Calculated properties

Within TASK on r2SCAN geometries, 3C-SiC (F-43m) with Ge on 3.12% of the C sites (1.5×10²¹ cm⁻³) (periodic array of neutral dopants, at the undoped r2SCAN lattice, no spin-orbit coupling) (remark: not checked against measurements) is found to have a doping-induced conduction band edge shift (aligned at the host cores) of -0.024 eV, a band-unfolding weight of the CBM state of 98 % and a Ge character of the CBM of 2.6 %.

SnO2 (P42/mnm) with S on 2.08% of the O sites (1.1×10²¹ cm⁻³) (periodic array of neutral dopants, at the undoped r2SCAN lattice, site symmetry m, no spin-orbit coupling) was studied in LAK on r2SCAN geometries (remark: not checked against measurements; another form is close in energy, and other methods may prefer it), where its doping-induced conduction band edge shift (aligned at the host cores) equals 0.111 eV, its band-unfolding weight of the CBM state equals 98 % and its S character of the CBM equals 1.4 %.

Within DFT (r2SCAN), 4H-SiC:Bi (P63mc, [Bi] = 1.0×10²¹ cm⁻³, 2.08% of C sites) (periodic supercell, dopant charge state q = 0, h site next to 4 Si, undoped r2SCAN cell parameters, site point group 3m, SOC not included) (remark: not checked against measurements; another form is close in energy, and other methods may prefer it) is found to have a doping-induced conduction band edge shift (aligned at the host cores) of -0.100 eV, a band-unfolding weight of the CBM state of 95 % and a Bi character of the CBM of 2.7 %.

Within DFT (r2SCAN), Cd-doped GaN (P63mc, 6.25% of Ga sites substituted, 2.7×10²¹ cm⁻³) (neutral dopants in a periodic supercell, undoped r2SCAN lattice parameters, without SOC) (remark: not checked against measurements; its carriers are neither clearly free nor bound) is found to have a doping-induced conduction band edge shift (aligned at the host cores) of 0.023 eV, a band-unfolding weight of the CBM state of 99 %, a Cd character of the CBM of 3.0 % and a minority-spin CBM minus majority-spin CBM of 0.048 eV.